Calculated properties

When the etch step (*Si)SiCl3 + HCl(g) → *SiH + SiCl4(g) (HCl breaking the last Si-Si back bond; once the site has reacted with 2 HCl) on Si(100)-(2×1):H with one H on each dimer atom (1.18 nm² cell) is calculated with ωB97M-V//r2SCAN+rVV10 (remark: not checked against measurements), the adsorption energy of the reactant in the initial state, negative when bound is -0.17 eV.

When the etch step (*O)Si(CH3)3 + HF(g) → *OH + SiF(CH3)3(g) (HF breaking the last Si-O back bond) on trimethylsilylated α-cristobalite SiO2(101) with 2.4 OSiMe3 and 2.4 OH per nm² (1.63 nm² cell) is calculated with HSE06-D3(BJ)//r2SCAN+rVV10 (remark: not checked against measurements), the adsorption energy of the reactant in the initial state, negative when bound is -0.52 eV, the overall reaction energy, separated reactants to separated products is -0.22 eV, the overall reaction energy at the most favorable site found, separated reactants to separated products is -0.32 eV, the ΔE from separated reactants to adsorbed products, prior to desorption is -0.85 eV and the energy to desorb the gaseous product is 0.63 eV.